Relaxed structures from a DFT study of interstitial Cu at the Frank partial of vacancy type in Si (Fd-3m)

They can include metastable forms and reference structures, such as a clean host or a free molecule. Learned potentials proposed many of the starting structures, and made any amorphous part.

The defect in the dipole's cell (CuSi616, charge +1), relaxed in r2SCAN:
617
Lattice="21.269 -20.057 -2.2998 19.0102 20.057 1.6686 0 0 15.3992" pbc="T T T"
Si 34.027 -6.093 -0.573
Si 34.033 -3.703 -0.591
Si 36.252 -2.804 -0.599
Si 31.853 -7.1 -0.534
Si 22.974 -13.394 -0.355
Si 23.011 -11.043 -0.358
Si 29.705 -10.625 -0.436
Si 25.242 -10.18 -0.383
Si 25.28 -7.824 -0.38
Si 20.755 -7.281 -0.354
Si 27.467 -6.834 -0.408
Si 20.77 -4.969 -0.352
Si 27.514 -4.461 -0.379
Si 22.982 -4.191 -0.357
Si 29.565 -3.154 -0.443
Si 18.638 -1.131 -0.38
Si 18.399 -17.284 -0.334
Si 20.678 -16.529 -0.341
Si 20.715 -14.179 -0.336
Si 16.156 -13.311 -0.301
Si 16.19 -10.942 -0.294
Si 18.477 -10.329 -0.326
Si 18.51 -8.006 -0.335
Si 14.027 -6.857 -0.294
Si 14.049 -4.526 -0.33
Si 16.359 -4.157 -0.345
Si 22.923 -1.897 -0.326
Si 25.079 -1.085 -0.294
Si 11.758 -9.675 -0.197
Si 11.733 -7.291 -0.164
Si 25.078 1.177 -0.16
Si 7.35 -6.025 -0.087
Si 7.385 -3.615 -0.042
Si 9.659 -2.872 -0.046
Si 2.794 -0.377 0.049
Si 0.54 0.391 0.028
Si 7.305 0.44 0.136
Si 9.545 -0.346 0.248
Si 29.27 1.236 0.902
Si 30.734 -0.617 1.179
Si 13.204 -1.359 1.269
Si 33.045 -0.575 1.266
Si 39.663 -0.382 1.309
Si 37.404 0.386 1.289
Si 30.731 -6.425 1.416
Si 30.742 -4.03 1.409
Si 32.945 -3.008 1.378
Si 15.485 -1.135 1.423
Si 30.426 3.29 1.351
Si 32.804 3.656 1.364
Si 32.883 6.095 1.405
Si 26.353 -13.276 1.545
Si 26.382 -10.905 1.536
Si 28.568 -9.923 1.5
Si 28.604 -7.545 1.501
Si 19.687 -1.909 1.536
Si 15.46 1.128 1.521
Si 28.534 7.441 1.475
Si 28.51 9.812 1.512
Si 21.832 -17.29 1.581
Si 24.095 -16.496 1.574
Si 17.289 -14.126 1.613
Si 24.12 -14.136 1.567
Si 19.571 -13.426 1.592
Si 19.61 -11.085 1.594
Si 21.866 -10.32 1.57
Si 15.111 -10.069 1.639
Si 21.899 -7.985 1.569
Si 15.117 -7.725 1.625
Si 17.41 -7.225 1.591
Si 24.128 -7.147 1.551
Si 17.442 -4.927 1.578
Si 24.146 -4.815 1.568
Si 19.666 -4.214 1.571
Si 26.344 -3.882 1.567
Si 12.973 -3.641 1.594
Si 21.845 -1.141 1.58
Si 21.816 1.16 1.633
Si 17.57 1.948 1.589
Si 23.958 4.207 1.616
Si 26.249 4.607 1.565
Si 26.259 6.944 1.574
Si 21.781 8.053 1.636
Si 21.793 10.372 1.642
Si 24.07 11.007 1.603
Si 24.085 13.365 1.621
Si 12.837 -10.607 1.709
Si 26.231 -1.567 1.669
Si 23.979 1.929 1.72
Si 17.367 4.224 1.67
Si 12.774 4.405 1.74
Si 19.564 5.009 1.65
Si 19.547 7.316 1.666
Si 14.988 7.792 1.715
Si 15.018 10.15 1.723
Si 17.242 11.037 1.688
Si 17.27 13.389 1.693
Si 19.522 14.189 1.666
Si 19.547 16.539 1.678
Si 21.82 17.298 1.665
Si 8.407 -6.958 1.823
Si 10.657 -6.343 1.787
Si 10.666 -3.928 1.837
Si 12.798 6.781 1.759
Si 10.56 10.559 1.778
Si 3.963 -3.539 1.913
Si 6.236 -2.789 1.9
Si 3.975 2.799 1.949
Si 10.69 3.135 1.937
Si 6.215 3.652 1.94
Si 6.226 6.042 1.917
Si 8.409 7.032 1.885
Si 6.182 -0.381 2.034
Si 3.939 0.409 1.985
Si 10.57 0.674 2.232
Si 27.969 -0.071 2.354
Si 12.624 -0.115 3.136
Si 36.308 -0.412 3.223
Si 34.071 0.369 3.214
Si 31.871 -7.122 3.345
Si 34.044 -6.113 3.303
Si 34.075 -3.729 3.305
Si 36.282 -2.81 3.26
Si 29.803 -1.131 3.258
Si 33.974 2.8 3.267
Si 36.253 3.561 3.259
Si 29.707 -10.63 3.422
Si 27.457 -6.889 3.445
Si 29.617 -3.479 3.406
Si 16.499 -1.892 3.36
Si 18.65 -1.133 3.449
Si 14.246 1.582 3.438
Si 29.569 4.15 3.386
Si 29.594 6.528 3.406
Si 31.858 7.063 3.351
Si 18.402 -17.281 3.514
Si 20.679 -16.529 3.507
Si 20.715 -14.18 3.513
Si 22.973 -13.399 3.495
Si 16.167 -13.315 3.548
Si 23.007 -11.05 3.492
Si 18.473 -10.336 3.523
Si 25.236 -10.197 3.468
Si 18.499 -8.016 3.514
Si 25.268 -7.847 3.472
Si 20.741 -7.295 3.496
Si 20.744 -4.986 3.497
Si 14.049 -4.528 3.518
Si 27.477 -4.54 3.482
Si 16.359 -4.158 3.501
Si 22.947 -4.213 3.492
Si 22.825 -1.927 3.521
Si 18.606 1.167 3.502
Si 20.756 1.939 3.544
Si 27.297 3.717 3.517
Si 22.874 4.974 3.546
Si 25.167 7.804 3.508
Si 25.163 10.148 3.515
Si 27.432 10.719 3.457
Si 16.19 -10.949 3.555
Si 14.025 -6.861 3.555
Si 24.944 -1.105 3.555
Si 13.979 3.862 3.638
Si 20.663 4.244 3.565
Si 16.168 4.813 3.606
Si 16.158 7.139 3.63
Si 22.885 7.274 3.552
Si 18.38 7.995 3.597
Si 18.395 10.327 3.607
Si 20.645 11.107 3.573
Si 20.671 13.445 3.584
Si 16.123 14.125 3.623
Si 22.946 14.158 3.555
Si 16.14 16.489 3.621
Si 18.394 17.298 3.606
Si 11.755 -9.684 3.653
Si 11.732 -7.298 3.685
Si 24.914 1.16 3.693
Si 11.661 7.468 3.698
Si 11.698 9.854 3.701
Si 13.875 10.861 3.656
Si 13.902 13.236 3.654
Si 7.347 -6.024 3.763
Si 7.383 -3.613 3.808
Si 9.658 -2.871 3.804
Si 9.551 6.305 3.809
Si 2.793 -0.376 3.896
Si 0.54 0.391 3.875
Si 27.188 1.42 3.928
Si 7.354 2.872 3.869
Si 9.542 3.879 3.856
Si 7.302 0.441 3.987
Si 9.544 -0.344 4.099
Si 30.801 0.279 4.967
Si 13.214 -1.359 5.116
Si 33.006 -0.486 5.125
Si 32.923 -2.933 5.21
Si 39.684 -0.382 5.17
Si 37.44 0.391 5.158
Si 30.598 2.911 5.173
Si 32.864 3.655 5.213
Si 30.749 -6.444 5.302
Si 30.79 -4.055 5.311
Si 15.497 -1.134 5.267
Si 32.901 6.086 5.252
Si 28.526 7.433 5.344
Si 21.828 -17.29 5.435
Si 24.093 -16.496 5.426
Si 24.119 -14.136 5.419
Si 19.576 -13.424 5.444
Si 26.352 -13.277 5.398
Si 19.61 -11.085 5.444
Si 26.383 -10.905 5.389
Si 21.865 -10.322 5.421
Si 28.57 -9.926 5.358
Si 21.891 -7.989 5.419
Si 28.611 -7.547 5.362
Si 17.399 -7.235 5.441
Si 24.118 -7.152 5.4
Si 17.429 -4.937 5.428
Si 24.121 -4.822 5.414
Si 19.649 -4.224 5.422
Si 26.309 -3.882 5.404
Si 12.976 -3.64 5.442
Si 19.646 -1.918 5.39
Si 21.791 -1.146 5.438
Si 15.468 1.13 5.36
Si 17.581 1.947 5.423
Si 26.226 4.605 5.438
Si 26.249 6.941 5.428
Si 28.507 9.806 5.371
Si 24.067 11.006 5.448
Si 17.298 -14.122 5.466
Si 15.103 -10.082 5.487
Si 15.108 -7.737 5.474
Si 26.105 -1.578 5.51
Si 21.731 1.154 5.495
Si 17.367 4.222 5.516
Si 23.934 4.202 5.476
Si 19.562 5.006 5.495
Si 19.545 7.314 5.513
Si 21.778 8.05 5.482
Si 21.79 10.37 5.49
Si 17.241 11.036 5.539
Si 17.27 13.389 5.544
Si 24.083 13.365 5.469
Si 19.522 14.19 5.516
Si 19.547 16.54 5.528
Si 21.819 17.301 5.513
Si 12.827 -10.625 5.557
Si 10.657 -6.343 5.634
Si 23.87 1.927 5.58
Si 12.775 4.405 5.589
Si 12.798 6.78 5.61
Si 14.988 7.791 5.565
Si 15.018 10.149 5.576
Si 10.567 10.544 5.646
Si 8.406 -6.955 5.672
Si 10.667 -3.928 5.685
Si 6.233 -2.785 5.75
Si 8.409 7.028 5.739
Si 3.96 -3.534 5.763
Si 3.927 0.409 5.84
Si 3.971 2.799 5.801
Si 10.691 3.135 5.787
Si 6.214 3.65 5.792
Si 6.225 6.04 5.769
Si 6.174 -0.378 5.886
Si 27.705 0.134 5.875
Si 10.579 0.674 6.081
Si 29.719 -0.702 6.805
Si 12.636 -0.112 6.985
Si 34.039 -6.083 7.149
Si 34.054 -3.685 7.139
Si 29.593 -3.185 7.139
Si 36.277 -2.801 7.109
Si 36.315 -0.405 7.08
Si 34.094 0.398 7.053
Si 34.007 2.818 7.127
Si 36.274 3.57 7.118
Si 29.604 3.994 7.14
Si 31.882 -7.13 7.216
Si 16.489 -1.894 7.217
Si 29.608 6.426 7.211
Si 31.854 7.041 7.192
Si 22.976 -13.393 7.347
Si 23.012 -11.041 7.342
Si 29.71 -10.634 7.276
Si 25.244 -10.177 7.316
Si 25.281 -7.819 7.316
Si 20.733 -7.301 7.346
Si 27.473 -6.826 7.285
Si 20.73 -4.995 7.348
Si 27.51 -4.447 7.299
Si 22.929 -4.222 7.342
Si 18.637 -1.135 7.314
Si 14.264 1.583 7.288
Si 27.429 10.723 7.305
Si 18.402 -17.28 7.376
Si 20.68 -16.528 7.364
Si 20.716 -14.178 7.366
Si 16.167 -13.314 7.398
Si 16.188 -10.95 7.405
Si 18.471 -10.339 7.373
Si 18.493 -8.02 7.365
Si 14.022 -6.864 7.404
Si 14.046 -4.531 7.369
Si 16.355 -4.161 7.353
Si 22.764 -1.941 7.379
Si 24.865 -1.114 7.41
Si 18.567 1.164 7.362
Si 20.706 1.94 7.41
Si 27.301 3.709 7.357
Si 20.648 4.246 7.418
Si 22.856 4.977 7.401
Si 22.876 7.277 7.404
Si 25.157 7.811 7.353
Si 18.38 7.994 7.446
Si 25.159 10.154 7.361
Si 20.643 11.107 7.422
Si 20.668 13.447 7.435
Si 22.942 14.163 7.401
Si 11.754 -9.687 7.498
Si 11.729 -7.3 7.533
Si 24.832 1.153 7.533
Si 13.98 3.86 7.488
Si 16.168 4.81 7.455
Si 16.158 7.137 7.481
Si 18.393 10.327 7.457
Si 13.881 10.852 7.517
Si 13.914 13.224 7.523
Si 16.13 14.123 7.48
Si 16.154 16.487 7.483
Si 18.403 17.298 7.462
Si 7.346 -6.015 7.608
Si 11.664 7.461 7.555
Si 11.705 9.844 7.565
Si 7.384 -3.607 7.656
Si 9.66 -2.87 7.652
Si 0.528 0.391 7.748
Si 27.1 1.42 7.685
Si 7.354 2.871 7.72
Si 9.543 3.877 7.707
Si 9.553 6.301 7.663
Si 2.786 -0.376 7.76
Si 7.304 0.44 7.835
Si 9.547 -0.344 7.946
Si 30.722 0.378 8.745
Si 32.936 -0.434 8.929
Si 32.898 -2.878 9.043
Si 13.214 -1.357 8.969
Si 39.649 -0.38 9.044
Si 37.385 0.391 9.042
Si 30.594 2.934 9.032
Si 30.715 -6.345 9.108
Si 30.728 -3.906 9.08
Si 15.496 -1.135 9.126
Si 32.862 3.668 9.06
Si 32.902 6.091 9.102
Si 26.354 -13.269 9.246
Si 26.385 -10.895 9.236
Si 28.57 -9.906 9.199
Si 28.612 -7.518 9.195
Si 24.12 -7.148 9.245
Si 26.314 -3.869 9.235
Si 15.468 1.129 9.224
Si 28.535 7.401 9.151
Si 28.511 9.787 9.199
Si 21.831 -17.289 9.288
Si 24.095 -16.493 9.278
Si 17.289 -14.125 9.318
Si 24.121 -14.132 9.269
Si 19.571 -13.426 9.295
Si 19.608 -11.086 9.294
Si 21.865 -10.322 9.27
Si 15.105 -10.076 9.337
Si 21.892 -7.988 9.267
Si 15.109 -7.732 9.325
Si 17.401 -7.232 9.293
Si 17.429 -4.935 9.282
Si 24.127 -4.819 9.254
Si 19.65 -4.224 9.278
Si 12.976 -3.638 9.292
Si 19.641 -1.918 9.257
Si 26.07 -1.573 9.334
Si 21.786 -1.147 9.312
Si 17.58 1.946 9.297
Si 23.933 4.203 9.321
Si 26.225 4.624 9.261
Si 19.554 5.008 9.349
Si 26.247 6.955 9.265
Si 21.774 8.054 9.334
Si 21.788 10.373 9.339
Si 24.061 11.02 9.289
Si 24.081 13.376 9.314
Si 12.83 -10.614 9.406
Si 21.699 1.153 9.351
Si 23.83 1.931 9.43
Si 17.361 4.221 9.37
Si 12.777 4.402 9.443
Si 19.542 7.315 9.365
Si 14.99 7.788 9.421
Si 15.021 10.146 9.435
Si 17.243 11.036 9.393
Si 17.271 13.39 9.402
Si 19.522 14.19 9.371
Si 19.547 16.541 9.386
Si 21.819 17.299 9.369
Si 8.407 -6.949 9.511
Si 10.659 -6.339 9.482
Si 10.668 -3.925 9.534
Si 12.8 6.777 9.467
Si 10.572 10.538 9.509
Si 3.964 -3.538 9.616
Si 6.236 -2.787 9.601
Si 27.674 0.14 9.599
Si 10.691 3.134 9.638
Si 6.214 3.65 9.643
Si 6.226 6.04 9.621
Si 8.411 7.026 9.592
Si 6.182 -0.38 9.735
Si 3.938 0.409 9.69
Si 3.972 2.799 9.652
Si 10.574 0.673 9.931
Si 29.676 -0.645 10.579
Si 12.627 -0.115 10.836
Si 33.907 0.399 10.95
Si 31.84 -7.061 11.041
Si 34.015 -6.057 10.996
Si 34.01 -3.655 10.986
Si 29.582 -3.132 10.99
Si 36.242 -2.794 10.964
Si 36.196 -0.399 10.962
Si 33.974 2.823 10.985
Si 36.257 3.564 10.972
Si 29.591 4.057 10.974
Si 31.854 7.055 11.038
Si 29.705 -10.617 11.12
Si 27.478 -6.817 11.125
Si 27.519 -4.436 11.13
Si 16.496 -1.889 11.076
Si 14.252 1.579 11.142
Si 29.601 6.469 11.052
Si 27.429 10.732 11.132
Si 18.392 -17.28 11.226
Si 20.674 -16.527 11.215
Si 20.714 -14.177 11.216
Si 22.975 -13.391 11.196
Si 16.164 -13.308 11.249
Si 23.013 -11.039 11.191
Si 18.473 -10.335 11.223
Si 25.245 -10.172 11.164
Si 18.499 -8.015 11.215
Si 25.286 -7.812 11.161
Si 20.74 -7.297 11.197
Si 20.744 -4.99 11.2
Si 14.05 -4.524 11.22
Si 16.36 -4.156 11.207
Si 22.949 -4.221 11.193
Si 22.795 -1.94 11.243
Si 18.644 -1.131 11.181
Si 18.59 1.167 11.232
Si 27.291 3.758 11.177
Si 22.855 4.979 11.246
Si 25.149 7.847 11.18
Si 25.155 10.179 11.199
Si 16.19 -10.943 11.256
Si 11.759 -9.671 11.347
Si 14.028 -6.855 11.254
Si 24.906 -1.114 11.279
Si 20.735 1.943 11.293
Si 13.981 3.857 11.341
Si 20.648 4.248 11.267
Si 16.169 4.808 11.309
Si 16.161 7.133 11.333
Si 22.878 7.28 11.252
Si 18.382 7.993 11.299
Si 18.398 10.326 11.309
Si 20.646 11.108 11.274
Si 20.673 13.446 11.286
Si 16.123 14.131 11.334
Si 22.947 14.158 11.255
Si 16.136 16.496 11.339
Si 18.391 17.3 11.318
Si 11.735 -7.288 11.383
Si 24.803 1.153 11.377
Si 27.059 1.464 11.382
Si 11.665 7.462 11.411
Si 11.704 9.847 11.425
Si 13.876 10.867 11.367
Si 13.901 13.246 11.373
Si 7.35 -6.025 11.46
Si 7.386 -3.614 11.507
Si 9.66 -2.872 11.503
Si 9.554 6.302 11.515
Si 2.795 -0.377 11.604
Si 0.541 0.392 11.59
Si 7.355 2.871 11.57
Si 9.543 3.877 11.558
Si 7.305 0.44 11.686
Si 9.546 -0.345 11.797
Si 30.362 0.498 12.616
Si 13.206 -1.358 12.819
Si 32.846 -2.89 12.917
Si 32.69 -0.454 12.867
Si 39.658 -0.382 12.869
Si 37.398 0.391 12.857
Si 30.547 3.029 12.878
Si 32.843 3.684 12.913
Si 28.565 -9.901 13.049
Si 28.598 -7.512 13.049
Si 30.688 -6.326 12.97
Si 30.674 -3.875 12.971
Si 15.486 -1.135 12.976
Si 26.198 4.717 13.049
Si 32.895 6.109 12.956
Si 28.526 7.473 12.977
Si 28.508 9.834 13.038
Si 21.833 -17.29 13.133
Si 24.096 -16.493 13.125
Si 24.121 -14.132 13.117
Si 19.568 -13.426 13.144
Si 26.353 -13.268 13.095
Si 19.61 -11.084 13.144
Si 26.383 -10.894 13.085
Si 21.868 -10.318 13.12
Si 21.902 -7.983 13.116
Si 17.413 -7.22 13.143
Si 24.134 -7.142 13.096
Si 17.444 -4.924 13.132
Si 24.155 -4.811 13.107
Si 19.667 -4.212 13.128
Si 26.361 -3.874 13.088
Si 12.974 -3.64 13.143
Si 19.675 -1.907 13.115
Si 26.229 -1.565 13.139
Si 15.461 1.128 13.075
Si 17.572 1.947 13.149
Si 26.24 7.026 13.09
Si 24.069 11.009 13.149
Si 17.284 -14.125 13.168
Si 15.118 -10.057 13.187
Si 15.121 -7.716 13.175
Si 21.828 -1.135 13.175
Si 27.889 0.184 13.188
Si 21.779 1.167 13.227
Si 17.367 4.223 13.223
Si 23.935 4.212 13.166
Si 19.562 5.009 13.203
Si 19.546 7.315 13.217
Si 21.779 8.054 13.185
Si 21.793 10.373 13.19
Si 17.245 11.036 13.241
Si 17.273 13.389 13.248
Si 24.085 13.367 13.17
Si 19.525 14.189 13.219
Si 19.548 16.539 13.233
Si 21.82 17.298 13.218
Si 12.845 -10.586 13.258
Si 10.658 -6.341 13.334
Si 23.934 1.936 13.338
Si 12.777 4.398 13.292
Si 12.804 6.77 13.314
Si 14.991 7.787 13.266
Si 15.023 10.146 13.276
Si 10.552 10.583 13.345
Si 8.408 -6.956 13.369
Si 10.667 -3.928 13.386
Si 8.409 7.037 13.438
Si 3.965 -3.54 13.464
Si 6.237 -2.79 13.45
Si 3.94 0.409 13.538
Si 3.976 2.8 13.501
Si 10.691 3.131 13.488
Si 6.216 3.654 13.491
Si 6.226 6.045 13.468
Si 6.183 -0.382 13.585
Si 10.571 0.672 13.781
Cu 29.593 -0.755 14.604
Si 12.623 -0.115 14.687
Si 33.968 0.386 14.725
Si 36.237 -0.407 14.755
Si 33.952 2.812 14.833
Si 36.241 3.562 14.825
Si 29.572 4.25 14.784
Si 16.49 -1.891 14.92
Si 27.286 3.907 14.934
Si 29.601 6.6 14.882
Si 31.869 7.091 14.891
Si 14.247 1.58 14.993
Si 27.36 1.601 14.963
Si 27.433 10.722 14.998
Si 18.591 1.167 15.074
Si 20.737 1.942 15.131
Si 20.661 4.248 15.121
Si 22.87 4.983 15.099
Si 22.883 7.282 15.104
Si 25.164 7.817 15.059
Si 18.382 7.994 15.149
Si 25.163 10.157 15.067
Si 20.648 11.106 15.124
Si 20.673 13.445 15.136
Si 22.948 14.157 15.106
Si 13.981 3.858 15.191
Si 16.168 4.812 15.158
Si 16.16 7.137 15.182
Si 11.662 7.467 15.246
Si 11.699 9.853 15.248
Si 18.398 10.326 15.158
Si 13.876 10.862 15.203
Si 13.902 13.237 15.199
Si 16.122 14.127 15.174
Si 16.134 16.493 15.175
Si 18.39 17.298 15.159
Si 7.355 2.871 15.418
Si 9.542 3.878 15.405
Si 9.553 6.304 15.358
